First-principles data

Within PBEsol, ZrN (P63/mmc) is found to have an average DOS within approximately ±0.4 eV of the Fermi level of 0.369 states/eV per atom.
Within PBE, In3NPAs (P3m1) is found to have a computed E_gap of 0.00 eV.
A 2D sheet of cobalt chloride was studied in r²SCAN, where its net spin moment equals 1.00 μB/atom.
Within MEAM (force field), trigonal NiPd (No. 164) ((4,4) superlattice) is found to have a volume of 13.1 Å³/atom.